First-principles data

AM05 predicts that Ni3Cu2Pt (space group C2/m) (remark: doubtful: it includes the strain energy of another functional's geometry) has a ΔH_mix relative to NiPt (R-3m) and NiCu (R-3m) of -1.817 meV/atom. AM05 predicts that monoclinic Ni3CuPt2 (space group #12) (remark: doubtful: it includes the strain energy of another functional's geometry) has a ΔH_mix relative to NiPt (R-3m) and NiCu (R-3m) of 15.92 meV/atom.